crystal & symmetry & method & result \\
\hline
NiSb2F8·6H2O & P2_1/c, no. 14 & r2SCAN+U+rVV10 & mean Bader charge (Ni) 1.41 e; mean Bader charge (Sb) 2.24 e; mean Bader charge (O) -1.24 e; mean Bader charge (H) 0.65 e; mean Bader charge (F) -0.77 e \\
La3Ni2PdSn3 & P-62m, no. 189 & DFT (r2SCAN) & mean Bader charge (La) 1.34 e; mean Bader charge (Ni) -0.90 e; mean Bader charge (Pd) -0.96 e; mean Bader charge (Sn) -0.42 e \\
ScZrNiCu & F-43m, no. 216 & DFT (r2SCAN) & mean Bader charge (Sc) 1.52 e; mean Bader charge (Zr) 1.35 e; mean Bader charge (Ni) -1.58 e; mean Bader charge (Cu) -1.28 e \\
Y2Pd5Zn2In & P4/mbm, no. 127 & DFT (r2SCAN) & mean Bader charge (Y) 1.76 e; mean Bader charge (Pd) -0.81 e; mean Bader charge (Zn) 0.06 e; mean Bader charge (In) 0.40 e \\
Ca5Ir2 & C2/c, no. 15 & DFT (r2SCAN) & mean Bader charge (Ca) 1.19 e; mean Bader charge (Ir) -2.98 e \\
KTl3U2Te6 & C2/m & r2SCAN+rVV10 & mean Bader charge (K) 0.77 e; mean Bader charge (Tl) 0.49 e; mean Bader charge (U) 1.75 e; mean Bader charge (Te) -0.95 e \\
TiNiIrAl & F-43m, no. 216 & DFT (r2SCAN) & mean Bader charge (Ti) 1.51 e; mean Bader charge (Ni) -0.63 e; mean Bader charge (Ir) -2.85 e; mean Bader charge (Al) 1.96 e \\
Ca4Pt3Ge & Pmm2, no. 25 & DFT (r2SCAN) & mean Bader charge (Ca) 1.38 e; mean Bader charge (Pt) -1.57 e; mean Bader charge (Ge) -0.83 e \\
niobium(IV) carbide (NbC) & P6_3/mmc, no. 194 & DFT (r2SCAN) & mean Bader charge (Nb) 1.81 e; mean Bader charge (C) -1.81 e \\
BaIn2SnBr6 & R3, no. 146 & r2SCAN+rVV10 & mean Bader charge (Ba) 1.55 e; mean Bader charge (In) 0.71 e; mean Bader charge (Sn) 1.20 e; mean Bader charge (Br) -0.69 e \\
RaYCuSe3 & Cmcm, no. 63 & r2SCAN+rVV10 & mean Bader charge (Ra) 1.49 e; mean Bader charge (Y) 1.95 e; mean Bader charge (Cu) 0.30 e; mean Bader charge (Se) -1.25 e \\
GdBiCu2O2S2 & P4mm, no. 99 & DFT (r2SCAN) & mean Bader charge (Gd) 2.07 e; mean Bader charge (Bi) 1.85 e; mean Bader charge (Cu) 0.44 e; mean Bader charge (O) -1.30 e; mean Bader charge (S) -1.11 e \\
Sc4InSiC2 & P-6m2 & DFT (r2SCAN) & mean Bader charge (Sc) 1.65 e; mean Bader charge (In) -1.00 e; mean Bader charge (Si) -1.20 e; mean Bader charge (C) -2.21 e \\
Ba7Pd5 & C2/m & DFT (r2SCAN) & mean Bader charge (Ba) 1.08 e; mean Bader charge (Pd) -1.52 e \\
Ti3SiC & Cmcm, no. 63 & DFT (r2SCAN) & mean Bader charge (Ti) 1.32 e; mean Bader charge (Si) -1.83 e; mean Bader charge (C) -2.12 e \\
Sc3Cu8In & P3m1, no. 156 & DFT (r2SCAN) & mean Bader charge (Sc) 1.53 e; mean Bader charge (Cu) -0.57 e; mean Bader charge (In) -0.06 e \\
Tl5Sn3Br12 & P-62m, no. 189 & r2SCAN+rVV10 & mean Bader charge (Tl) 0.69 e; mean Bader charge (Sn) 1.26 e; mean Bader charge (Br) -0.60 e \\
LiLuCuAl & F-43m & DFT (r2SCAN) & mean Bader charge (Li) 0.82 e; mean Bader charge (Lu) 1.36 e; mean Bader charge (Cu) -1.78 e; mean Bader charge (Al) -0.39 e \\
Ba4CeTh3As8 & R-3m, no. 166 & r2SCAN+rVV10 & mean Bader charge (Ba) 1.32 e; mean Bader charge (Ce) 1.69 e; mean Bader charge (Th) 2.02 e; mean Bader charge (As) -1.63 e \\
Sc5Sn2Bi2 & Cmce, no. 64 & DFT (r2SCAN) & mean Bader charge (Sc) 1.45 e; mean Bader charge (Sn) -1.91 e; mean Bader charge (Bi) -1.72 e \\
HfCu2Au & Pmmn, no. 59 & DFT (r2SCAN) & mean Bader charge (Hf) 1.76 e; mean Bader charge (Cu) -0.29 e; mean Bader charge (Au) -1.18 e \\
Mg5Sn6 & C2/m & DFT (r2SCAN) & mean Bader charge (Mg) 1.50 e; mean Bader charge (Sn) -1.25 e \\
Li8N2Se & I41md & DFT (r2SCAN) & mean Bader charge (Li) 0.85 e; mean Bader charge (N) -2.50 e; mean Bader charge (Se) -1.81 e \\
Gd3Os2O10 & P-1, no. 2 & DFT (r2SCAN) & mean Bader charge (Gd) 2.23 e; mean Bader charge (Os) 2.32 e; mean Bader charge (O) -1.13 e \\